* SnSb (tin antimonide) (space group Pmna, No. 53), (100) surface plane, 12.0 Å thick: PBE+D3 calculated VBM–CBM gap 0.00 eV [measured: bulk SnSb (phase not stated): band gap = 0 eV (a metal, no gap)]
* Ca2Ni6P5 (space group I4/mmm, No. 139), As atom occupying a P lattice site (site 1 of 3), 20% As-doped: PW91 D(E) averaged from about 0.4 eV below to about 0.4 eV above EF 0.572 states/eV per atom
* GeSi2C2Sn (space group P3m1, No. 156), Bi atom occupying a Si lattice site (next to 4 C), site fraction 1/8: LDA (remark: doubtful: it includes the strain energy of another functional's geometry) substitution energy E_sub 2.53 eV
* Ag (elemental silver), (001)-oriented film, about 8 Å thick, with palladium in place of the outermost silver: PBEsol mean nearest-neighbour distance 2.762 Å, separation of the outermost nuclei along the surface normal 5.760 Å, minimum distance d_min from a substitution site to any atom in the rest of the slab 2.762 Å
* In3GaTeSe3 (space group P3m1, No. 156), Si atom occupying an In lattice site (next to 1 In and 3 Se), 8.33% Si-doped: PBE+rVV10L calculated energy gap between occupied and unoccupied states 0.000 eV
* Al7GaTe2Se2S4, nanosheet: PBE ionisation energy 5.35 eV
* Al4PAs3 (space group Cm, No. 8), (010) surface plane, 4.0 Å thick: LDA (remark: doubtful: it includes the strain energy of another functional's geometry) γ_surf 0.75 J/m²
* alpha-quartz SiO2 (space group P3221): PBE low-frequency dielectric constant 4.6 [measured: static permittivity = 4.5 (quartz, approximate)]